Simulation summary

MgTiRhPd (F-43m) by r²SCAN => reflectivity for light of wavelength 450 nm 47 %, reflectivity for light of wavelength 550 nm 48 %, reflectivity for light of wavelength 633 nm 47 %, reflectivity for light of wavelength 650 nm 49 %
SrCoRhGe₂ (I4̄m2, no. 119) by r²SCAN => minimum cobalt–germanium bond distance d_min 2.40 angstrom, minimum rhodium–germanium bond distance d_min 2.40 angstrom, minimum strontium–germanium bond distance d_min 3.26 angstrom
Pd8Zn2P (P4/mmm) by r²SCAN => average volume per atom 14.7 Å3/atom
CaCoF₄ (I4₁/a, no. 88) by r²SCAN+U => Bader volume averaged over Ca sites 11.1 Å³, Bader volume averaged over Co sites 10.1 Å³, Bader volume averaged over F sites 13.5 Å³
PuGeON (Pmmn, no. 59) by r²SCAN => Js 0.95 T, degree of spin polarisation at the Fermi energy 95 %
Sr₂Pd₄Sn₃Si (P4̄m2, no. 115) by r²SCAN => formation enthalpy -0.70 eV per atom
KCu₂TaS₄ (Ama2, no. 40) by r²SCAN => conduction-band effective mass along a 1.0 m0, effective mass of electrons along the crystallographic c axis 2.1 m0, electron effective mass me* along the b direction 36 m0
Ba₂MoN₃ (Cmce, no. 64) by r²SCAN => wavelength of the dip in R(λ) 530 nm, reflectivity at the dip 17 %
C₁₂H₁₄CdCl₄N₂ (P2₁/c, no. 14) by r²SCAN+rVV10 => E_hull 135 meV per atom, cohesion energy 4.60 eV per atom, crystal density 1.93 g cm⁻³
ZnP₄O₁₁ (P1̄, no. 2) by HSE => computed smallest valence-to-conduction band separation at the same k-point 6.90 eV, computed Eg (with SOC) 6.89 eV
KNa₂ScBr₆ (R3, no. 146) by r²SCAN+rVV10 => formation enthalpy -1.88 eV per atom
Sr6MnIn(BO3)6 (P-1) by r²SCAN+U => paramagnetic Curie temperature θp -0.75 K
AgAl₇ (Fmmm, no. 69) by r²SCAN => worst-axis ρ0λ 7.95 ×10⁻¹⁶ Ω m²
Hg₂H₂F₇ (P1̄, no. 2) by r²SCAN+rVV10 => minimum hydrogen–fluorine bond distance d_min 1.04 angstrom, minimum mercury–fluorine bond distance d_min 2.10 angstrom
Sr2PtGa10 (I4/mmm) by r²SCAN => 5d orbital population per Pt atom (occupied states) 8.9, mean energy of the filled platinum 5d states measured from the Fermi level -3.98 eV, 4s orbital population per Ga atom (occupied states) 1.1, mean energy of the filled gallium 4s states measured from the Fermi level -6.63 eV, 4p orbital population per Ga atom (occupied states) 2.2, mean energy of the filled gallium 4p states measured from the Fermi level -3.46 eV
Nb₄Sn₂CN (P3̄m1, no. 164) by r²SCAN => colour parameter L* 77, redness (a*) 2, CIELAB b* 4, chroma in the CIE L*a*b* colour space 5
PdTiSe₂ (C2/m, no. 12) by r²SCAN+rVV10 => effective mass of holes in the b direction 0.45 m0, hole effective mass at 5° from the normal to the ab plane 0.48 m0, hole band mass in a direction inclined at 5° to [100] 1.4 m0
HfPd4Zn2Ga (P4/mmm) by r²SCAN => average interband ε₂ between 800 and 2500 nm 24
LiSr₃RuO₆ (R3̄c, no. 167) by r²SCAN => principal EFG component Vzz at the Li site -0.082 ×10²¹ V/m², η of the EFG at Li 0.00, absolute value of eQV_zz/h at the lithium nucleus 0.079 MHz, highest Li NQR frequency 0.039 MHz, principal EFG component Vzz at the Sr site -4.76 ×10²¹ V/m², η of the EFG at Sr 0.91
Y2Ir4GaGe3 (P-4m2) by r²SCAN => g(EF) 0.56 per eV per atom
Ta₅Ga₂C₃ (R3̄m, no. 166) by r²SCAN => average Ta Bader charge 1.45 e, average Ga Bader charge -0.64 e, average C Bader charge -1.99 e
TiF₄ (Pnma, no. 62) by r²SCAN+rVV10 => hole eff. mass (a direction) 25 m0
Rb₂MgIBr₃ (Immm, no. 71) by r²SCAN+rVV10 => average Rb Bader charge 0.86 e, average Mg Bader charge 1.71 e, average I Bader charge -0.83 e, average Br Bader charge -0.87 e
Pd₈Ga₂B (C2/m, no. 12) by r²SCAN => unscreened Drude ħω_p 4.60 eV, unscreened plasma energy (minimum over polarisation directions) 4.40 eV, plasmonic figure of merit −ε′/ε″ at 633 nm 0.28, solar absorptivity of the opaque material 37 %, luminous transmittance of a 10 nm thick film 26 %, hyperbolic bandwidth 0.00 eV
BaRhPdGe₂ (I4̄m2, no. 119) by r²SCAN => computed bandgap energy 0.00 eV
Mg4Pd3 (R-3) by r²SCAN => elastic modulus c11 154 GPa, elastic modulus c12 67.4 GPa, elastic modulus c13 52.2 GPa, elastic modulus c33 162 GPa, elastic modulus c44 28.3 GPa, elastic modulus c14 -11.6 GPa
KTh₂(PO₄)₃ (C2/c, no. 15) by r²SCAN => elastic modulus c44 46.2 GPa, elastic modulus c55 52.5 GPa, elastic modulus c66 34.6 GPa, elastic modulus c15 1.7 GPa, elastic modulus c25 7.5 GPa, elastic modulus c35 0.9 GPa
RhIr₂Ga₈ (C2/m, no. 12) by r²SCAN => density of states at the Fermi level with spin-orbit coupling 0.23 per eV per atom
LaBiOS2 (P4/nmm) by r²SCAN+rVV10 => effective mass of electrons in the (001) plane 0.14 m0, effective mass of electrons along the crystallographic c axis 12 m0
NaTlPbCl₆ (P3̄1c, no. 163) by r²SCAN+rVV10 => 3p orbital population per Cl atom (occupied states) 5.5, VBM-referenced center of mass of the occupied Cl 3p partial DOS -1.59 eV
Na2TlPbCl6 (R3) by HSE => computed smallest valence-to-conduction band separation at the same k-point 0.92 eV, computed Eg (with SOC) 0.77 eV
Ag₄AuZn₅ (P4/mmm, no. 123) by r²SCAN => formation enthalpy -0.07 eV per atom